Computed values

Calculations on Cl$_{2}$FeN$_{2}$V in P$\bar{6}$m2 with rev-vdW-DF2 yield a volume of 15.3 Å³/atom.

Calculations on AlAsGa$_{3}$Sb$_{3}$ in Amm2 with DFT-PBE yield a volume of 28.4 Å³/atom.